First-principles data

We ran DFT-r2SCAN on an O atom (neighbours Ga at 1.88 Å (which has 5 O), Zn at 1.92 Å (4 O), Zn at 1.95 Å (4 O); 3.46 Å from the defect) at an O vacancy (charge +1; the missing O was bonded to 1 Ga and 2 Zn; nearest metals Zn at 1.8 Å, Zn at 2.6 Å, Ga at 3.5 Å, Zn at 3.6 Å and Zn at 3.6 Å) in amorphous InGaZnO4 (a-InGaZnO4) (remark: not checked against measurements; a learned potential made the glass; it may ionize in a larger cell; this form is never the stable one in HSE06) and found that its isotropic ¹⁷O hyperfine constant a_iso is -74.0 MHz, its smallest-magnitude principal value of the ¹⁷O hyperfine tensor is -61.0 MHz, its intermediate-magnitude principal value of the ¹⁷O hyperfine tensor is -61.0 MHz and its ¹⁷O hyperfine coupling Azz (largest-magnitude principal value) is -101 MHz.